1. AuInHfO5 (P2_1/c): r²SCAN volume 13.5 Å³ per atom
2. CeMnFeB6 (Imm2), no spin: r²SCAN modulus of rigidity (G) 189 GPa, E 453 GPa
3. ScPt2Zn (111) surface (Fm-3m): r²SCAN specific surface energy 1.51 J/m2
4. Ti3BiN (Pm-3m): r²SCAN density 7.92 g/cm^3, energy relative to the most stable decomposition products 197 meV atom⁻¹, cohesive energy 5.00 eV per atom, density of states at the Fermi level 0.71 per eV per atom
5. BaLaTaO5 (P-1): r²SCAN density 7.49 g/cm^3, cohesive energy 6.94 eV per atom
6. Tb2Fe2Si2C (C2/m): r²SCAN (remark: 4f moments left out) maximum local moment m_max 1.49 Bohr magnetons, magnetization 0.00 T, magnitude of the spin polarization at the Fermi level 0.00 %, FM stabilisation energy against the most favourable competing order -47 meV per magnetic atom
7. TlAgCd6O8 (Fm-3m), (100) surface: r²SCAN specific surface energy 0.72 J/m2
8. Ta2ReOs3Al2 (Pn-3m): r²SCAN net spin moment 0.00 μ_B/atom